Calculated properties

Q: What does r²SCAN give for a Na-on-Zr substitution (Na_Zr) in ordered Hf0.5Zr0.5O2 (space group #4) (an ordered alloy) (remark: this charge state isn't settled)?
A: The nearest-neighbour Na–O distance, charge state +1 is 2.10 Å and the displacement of Na from the lattice site in charge state +1 is 0.29 Å.